Simulation summary

Task: estimate the DFT (r2SCAN) result for LaNi2Si (No. 63).
Answer: Si 3p PDOS per atom integrated over occupied states 3.0 and normalized first moment of the occupied Si 3p projected density of states about EF -3.44 eV

Task: estimate the DFT (r2SCAN) result for YZr2Ga4 (No. 139).
Answer: Y 4d PDOS per atom integrated over occupied states 2.0, normalized first moment of the occupied Y 4d projected density of states about EF -1.73 eV, Zr 4d PDOS per atom integrated over occupied states 3.1, normalized first moment of the occupied Zr 4d projected density of states about EF -1.73 eV, Ga 4s PDOS per atom integrated over occupied states 1.1 and normalized first moment of the occupied Ga 4s projected density of states about EF -6.53 eV